Calculated properties

[r²SCAN] Ca3Mn2O7 (Cmc21, #36), F incorporated on the O sublattice (site 3 of 4), 1/28 substitution (remark: not the ground state): total magnetization of the cell = 25 μ_B, maximum spin magnetic moment on a single atom = 2.768 μ_B